First-principles data

Formula, Symmetry, System, Functional, Remark, Result
monoclinic ZrO2, P21/c, "Zn on Zr's site, net spin 0 μB at charge 0 and 1 μB at charge -1", DD-r²SCAN, one charge is never the lowest (negative U); one vibration describes it poorly; such values missed their lab check, "effective harmonic phonon energy of the q = 0 potential energy curve in the 0/-1 configuration coordinate diagram 84 meV; HR factor, q = -1, starting at the q = 0 geometry 140; effective harmonic phonon energy of the q = -1 potential energy curve in the 0/-1 configuration coordinate diagram 29 meV"
amorphous Ga-Zn mixed oxide with a molar Ga-to-Zn ratio of 1:1, -, "O atom (of a hydroxyl; neighbours Zn at 1.99 Å (which has 4 O), Zn at 2.01 Å (4 O), Zn at 2.04 Å (4 O); H at 1.028 Å; 1.03 Å from the defect) at interstitial H (charge -1; as a hydroxyl; nearest metals Zn at 2.2 Å, Zn at 2.3 Å, Zn at 2.4 Å, Zn at 2.5 Å and Zn at 2.8 Å)", r2SCAN, "not checked against measurements; a learned potential made the glass; metals trap two of the electrons; includes a lasting rearrangement of the glass; without the cell's charged background, about 0.2 eV higher per unit of positive charge; with the core hole its sign may differ", "initial-state oxygen 1s core-electron binding energy minus its mean value in the film without defects 0.99 eV; O 1s BE shift (initial state only, same atom, defective minus pristine) 0.57 eV"
zinc telluride, -, Er_Zn, r²SCAN+rVV10 with HSE06 band edges, "the carriers may be the host's own; spin-orbit coupling matters here, and is left out; this method missed its lab check; 4f levels left out", transition level (1-/1+) above Ev 2.00 eV; transition level (1-/1+) below Ec 0.32 eV
protolytic elimination of C2H6 from Ga(C2H5)F2 + HF to form GaF3 in the gas phase, -, -, transition-state theory with Eckart tunneling on PW6B95-D3(BJ)//ωB97X-D3(BJ), the same calculation in ωB97M-V missed its lab check on rates, log₁₀ of the second-order rate constant (cm³ molecule⁻¹ s⁻¹) in the infinite-pressure limit at 100 °C -20.4; log₁₀ of the second-order rate constant (cm³ molecule⁻¹ s⁻¹) in the infinite-pressure limit at 200 °C -18.9; log₁₀ of the second-order rate constant (cm³ molecule⁻¹ s⁻¹) in the infinite-pressure limit at 300 °C -17.8; log₁₀ of the second-order rate constant (cm³ molecule⁻¹ s⁻¹) in the infinite-pressure limit at 400 °C -17.1
the aqueous cleavage of the Ti-N bond of TiF3-NH2 (a cluster model of the oxidised surface of a nitride of Ti) by HO2⁻ (keeping its O-O bond), -, "3 further explicit waters, etchant at 1 mol/L, a path on which the metal first binds the new group", LC-ωPBE-D3(BJ)/SMD//B3LYP-D4, "this method missed its lab check; the metal has fewer neighbors than in many solids, so may react far more easily than its film; the metal may hold too few waters; ωB97M-V's barriers on metals are below measured ones", "overall free-energy barrier ΔG‡ (25 °C, largest climb from the reactants or any earlier minimum) 39.8 kJ/mol; log10 of the Eyring rate constant per bond (s⁻¹) at 25 °C and 1 M etchant 5.8"
amorphous In-Ga mixed oxide with a molar In-to-Ga ratio of 1:5, -, "In atom (bonded to 5 O and 1 H; to 6 O without the defect; 1.96 Å from the defect) at interstitial H (charge -1; as H on metal; nearest metals In at 1.8 Å, In at 2.0 Å, Ga at 2.8 Å, Ga at 2.8 Å and In at 3.2 Å)", LAK on r²SCAN geometries, "such values missed their lab check, which had only other elements; a learned potential made the glass; usually not the lowest form at this charge; includes a lasting rearrangement of the glass", quadrupole coupling constant C_Q of ¹¹⁵In 258 MHz
P21/c monoclinic phase of ZrO2 with Y dopants at 12.5% of cation sites and charge-neutralizing O vacancies at 3.12% of sites, -, "epitaxially strained to the (001) plane of the polar phase at +2% biaxial strain, in its own lowest-energy orientation, single Zr28Y4O62 SQS", LDA, not checked against measurements; a more distorted form of the stress-free polar phase is lower, energy referenced to the polar Pca21 film -62.1 meV per formula unit
β-Si3N4, P63/m, "B on Si's site next to O on N's site, on the N site with 3 Si neighbours at a mean 1.74 Å, net spin 1 μB at charge -1 and 0 μB at charge -2, in a metastable form at charge -1", HSE06, one charge is never the lowest (negative U); the pair isn't bound at some charges; such energies were too low in their lab check, "vertical defect-to-conduction-band transition energy, initial charge -2 3.43 eV; vertical emission energy for radiative capture of a hole by the defect in charge state -2 2.34 eV"